DFT results

1. bare, unpassivated (110) GaAs, Ga atom (bonded to 3 C, and to As of the surface) of intact adsorbed GaMe3, 0.74 nm⁻² coverage: r2SCAN+rVV10 (remark: at best metastable, as a reacted form is lower) shortest bond length Ga-C 1.96 Å, longest bond length Ga-C 2.01 Å, bond length Ga-As (to the surface) 2.68 Å, height above the adsorbate-free surface's top heavy atom 2.0 Å